Simulation summary

With GGA-PBEsol, we obtain for Sc₂HfSe₄ (space group Cmmm, orthorhombic) a net magnetic moment μ of 0.00 μB per atom.

Calculations on In3GeO6 (space group Cmc21) with r²SCAN yield a net magnetic moment μ of 0.00 μB per atom.

Calculations on CaLa2SnO6 (space group R-3) with HSE yield a net magnetic moment μ of 0.00 μB per atom.

Calculations on CuCrP₂Se₆ (copper chromium selenophosphate) (space group C2, monoclinic) with r²SCAN+rVV10 (remark: the magnetic order is undecided) yield a net magnetic moment μ of 0.30 μB per atom.

With r²SCAN+rVV10, we obtain for SrNiTeO₆ (space group P312, trigonal) a net magnetic moment μ of 0.00 μB per atom.

With r²SCAN, we obtain for K₄IrO₅ (space group C2, monoclinic) a net magnetic moment μ of 0.10 μB per atom.

Calculations on ordered Sr₀.₂Ca₀.₈O (space group I4/m, tetragonal) with HSE yield a net magnetic moment μ of 0.00 μB per atom.

Calculations on ordered CaSe₀.₂₅S₀.₇₅ (space group Pm-3m, cubic) with r²SCAN yield a net magnetic moment μ of 0.00 μB per atom.

With r²SCANh, we obtain for Ag₄SnSe₅ (space group I4/m, tetragonal) a net magnetic moment μ of 0.00 μB per atom.

Calculations on Cs₁₂Hg₁₂InSb₁₁Se₃₆ (space group Cm, monoclinic) with HSEsol yield a net magnetic moment μ of 0.00 μB per atom.

Calculations on Ca₂PbO₄ (calcium plumbate) (space group Pbam, orthorhombic) with r²SCAN yield a net magnetic moment μ of 0.00 μB per atom.

Calculations on kagome-staircase manganese orthovanadate with r²SCAN+U (remark: the magnetic order is undecided) yield a net magnetic moment μ of 0.38 μB per atom.

With r²SCAN+rVV10, we obtain for Th₅BSb₄ (space group I4/m, tetragonal) a net magnetic moment μ of 0.00 μB per atom.

With r²SCAN+rVV10, we obtain for ScAl3N4 (space group Cm) a net magnetic moment μ of 0.00 μB per atom.

With r²SCAN, we obtain for Ba₄TiIrO₈ (space group Cmmm, orthorhombic) a net magnetic moment μ of 0.00 μB per atom.

Calculations on Cr2UO6 (space group P-31m) with r²SCAN yield a net magnetic moment μ of 0.00 μB per atom.

Calculations on NaTbP2S6 (space group P-1) with r²SCAN+rVV10 (remark: 4f moments left out) yield a net magnetic moment μ of 0.00 μB per atom.

Calculations on Sr2IrZnH (space group R3m) with rev-vdW-DF2 yield a net magnetic moment μ of 0.00 μB per atom.

Calculations on Cu₃GaSe₄ (space group I-42m, tetragonal) with r²SCAN yield a net magnetic moment μ of 0.00 μB per atom.

Calculations on La₆CoPb₂ (space group Amm2, orthorhombic) with r²SCAN yield a net magnetic moment μ of 0.00 μB per atom.

With HSE, we obtain for Sr₃Ga₂O₆ (space group R-3c, rhombohedral) a net magnetic moment μ of 0.00 μB per atom.

With r²SCAN, we obtain for Rh₅Ir₃ (space group P4/mmm, tetragonal) a net magnetic moment μ of 0.00 μB per atom.

Calculations on Sb₄SiTe₇ (space group P-3m1, trigonal) with r²SCAN+D4 yield a net magnetic moment μ of 0.00 μB per atom.

With r²SCAN, we obtain for padmaite (BiPdSe) a net magnetic moment μ of 0.00 μB per atom.